DFT results

compound, space group, experimental value, functional, result
Zn2TiO4, Imma, -, "a calculation of effective masses (r2SCAN on HSE06's structure, without spin-orbit coupling)", "average effective mass of holes with the r²SCAN functional 1.57 m₀; conduction-band density of states effective mass 1.04 m₀; lightest principal electron mass 0.81 m₀; largest principal value of the conduction-band effective mass tensor 1.70 m₀; interband spacing to the next-higher band at the electron band edge 0.79 eV; m*_DOS,h 1.77 m₀"
BiSbO3, R3m, -, "a calculation of effective masses (r2SCAN on HSE06's structure, without spin-orbit coupling)", "average effective mass of holes with the r²SCAN functional 0.61 m₀; conduction-band density of states effective mass 0.39 m₀; lightest principal electron mass 0.39 m₀; largest principal value of the conduction-band effective mass tensor 0.42 m₀; interband spacing to the next-higher band at the electron band edge 0.85 eV; m*_DOS,h 0.78 m₀"
RbTlH2S2, I4/m, -, "a calculation of effective masses (r2SCAN on HSE06's structure, without spin-orbit coupling)", "average effective mass of holes with the r²SCAN functional 1.37 m₀; conduction-band density of states effective mass 0.38 m₀; lightest principal electron mass 0.33 m₀; largest principal value of the conduction-band effective mass tensor 0.42 m₀; interband spacing to the next-higher band at the electron band edge 0.90 eV; m*_DOS,h 1.72 m₀"
wurtzite GaN, -, "hole mass 0.6 m_e (hexagonal, 298 K), electron mass 0.2 m_e (wurtzite, at band edge)", "a calculation of effective masses (r2SCAN on HSE06's structure, without spin-orbit coupling)", "average effective mass of holes with the r²SCAN functional 1.52 m₀; conduction-band density of states effective mass 0.19 m₀; lightest principal electron mass 0.18 m₀; largest principal value of the conduction-band effective mass tensor 0.20 m₀; interband spacing to the next-higher band at the electron band edge 2.46 eV; m*_DOS,h 2.54 m₀"
HfSnO3, R-3, -, "a calculation of effective masses (r2SCAN on HSE06's structure, without spin-orbit coupling)", "average effective mass of holes with the r²SCAN functional 0.66 m₀; conduction-band density of states effective mass 3.55 m₀; lightest principal electron mass 0.87 m₀; largest principal value of the conduction-band effective mass tensor 0.92 m₀; interband spacing to the next-higher band at the electron band edge 0.53 eV; m*_DOS,h 0.65 m₀"
Y2WO6, P2/c, -, "a calculation of effective masses (r2SCAN on HSE06's structure, without spin-orbit coupling)", "average effective mass of holes with the r²SCAN functional 5.64 m₀; conduction-band density of states effective mass 11.32 m₀; lightest principal electron mass 3.62 m₀; largest principal value of the conduction-band effective mass tensor 7.58 m₀; interband spacing to the next-higher band at the electron band edge 0.03 eV; m*_DOS,h 7.37 m₀"
KGe2N3, Cmc2_1, -, "a calculation of effective masses (r2SCAN on HSE06's structure, without spin-orbit coupling)", "average effective mass of holes with the r²SCAN functional 1.55 m₀; conduction-band density of states effective mass 0.26 m₀; lightest principal electron mass 0.25 m₀; largest principal value of the conduction-band effective mass tensor 0.29 m₀; interband spacing to the next-higher band at the electron band edge 1.89 eV; m*_DOS,h 2.69 m₀"
tetragonal PbTiO3, P4mm, -, "a calculation of effective masses (r2SCAN on HSE06's structure, without spin-orbit coupling)", "average effective mass of holes with the r²SCAN functional 0.61 m₀; conduction-band density of states effective mass 3.34 m₀; lightest principal electron mass 0.75 m₀; interband spacing to the next-higher band at the electron band edge 0.88 eV; m*_DOS,h 1.01 m₀; smallest principal effective mass of holes 0.51 m₀"
Sr2BiSbO6, R-3, -, "a calculation of effective masses (r2SCAN on HSE06's structure, without spin-orbit coupling)", "average effective mass of holes with the r²SCAN functional 1.17 m₀; conduction-band density of states effective mass 1.00 m₀; lightest principal electron mass 0.49 m₀; largest principal value of the conduction-band effective mass tensor 0.49 m₀; interband spacing to the next-higher band at the electron band edge 1.79 eV; m*_DOS,h 3.77 m₀"
rhombohedral perovskite LaAlO3, -, -, "a calculation of effective masses (r2SCAN on HSE06's structure, without spin-orbit coupling)", "average effective mass of holes with the r²SCAN functional 1.80 m₀; conduction-band density of states effective mass 1.32 m₀; lightest principal electron mass 0.84 m₀; largest principal value of the conduction-band effective mass tensor 0.86 m₀; interband spacing to the next-higher band at the electron band edge 0.00 eV; m*_DOS,h 5.65 m₀"
spinel ZnGa2O4, Fd-3m, -, "a calculation of effective masses (r2SCAN on HSE06's structure, without spin-orbit coupling)", "average effective mass of holes with the r²SCAN functional 2.07 m₀; conduction-band density of states effective mass 0.27 m₀; lightest principal electron mass 0.27 m₀; largest principal value of the conduction-band effective mass tensor 0.27 m₀; interband spacing to the next-higher band at the electron band edge 3.62 eV; m*_DOS,h 13.14 m₀"
YHfTaO6, C2/c, -, "a calculation of effective masses (r2SCAN on HSE06's structure, without spin-orbit coupling)", "average effective mass of holes with the r²SCAN functional 1.22 m₀; conduction-band density of states effective mass 1.72 m₀; lightest principal electron mass 1.17 m₀; largest principal value of the conduction-band effective mass tensor 10.93 m₀; interband spacing to the next-higher band at the electron band edge 0.55 eV; m*_DOS,h 1.81 m₀"